DFT results

formula	symmetry	case	functional	calculated E_gap [eV]
Ta2NbV3Mn6	#65	+2% biaxial strain parallel to (010)	HSE	0.00